DFT results

Task: estimate the transition-state theory on rev-vdW-DF2//r²SCAN+rVV10 result for the reaction WF6 → WF5* + F* (with one of the surface's OH pulled off it and onto the W in the product's settled form, so that the unit has no bond to the surface) on model native oxide of Cu: Cu2O(100), bridging OH coverage 5.6 per nm² (1.43 nm² supercell, gas pressure 10 Pa) (remark: this method missed its lab check on sticking probabilities; a lower path may exist; a product has no bond to the surface, and might desorb; the product can fall back, so it assumes a further step that takes 1 s; with estimated vibrations).
Answer: log₁₀ of the net reaction rate per surface site (s⁻¹) at 150 °C, side reactions ignored -6.8, log₁₀ of the net reaction rate per surface site (s⁻¹) at 250 °C, side reactions ignored -8.1, log₁₀ of the net reaction rate per surface site (s⁻¹) at 350 °C, side reactions ignored -8.9 and log₁₀ of the net reaction rate per surface site (s⁻¹) at 450 °C, side reactions ignored -9.5

Task: estimate the r²SCAN result for S trapped at a vacancy in Pd (Fm-3m) (S next to 8 Pd) (remark: not checked against measurements; run without spin, though r2SCAN would give the crystal moments).
Answer: ZPE-uncorrected E_bind(S_i–vacancy) with attraction taken as positive 1.30 eV and ZPE-corrected binding energy of interstitial sulfur to the vacancy (positive for attraction) 1.34 eV

Q: What does r²SCAN+rVV10//rev-vdW-DF2 give for an adlayer of C2H4 on Al/Rh-terminated RhAl(110) (1.01 nm² cell) (remark: not checked against measurements; a forced packing, past saturation)?
A: The mean adsorption energy per adsorbate at 6.9 per nm² (negative values mean binding) is -0.63 eV and the mean adsorption energy per adsorbate at 7.9 per nm² (negative values mean binding) is -0.33 eV.

Q: What does r²SCAN give for substitutional In on an Hf site near the amorphous HfO2/amorphous InGaZn4O7 interface (7-coordinated site (all O) in amorphous HfO2, 5.8 Å away from interface 1) (remark: one site in one model; shallow levels aren't counted)?
A: The Fermi-level-independent charge state in the band gap of amorphous InGaZn4O7 is -1 e.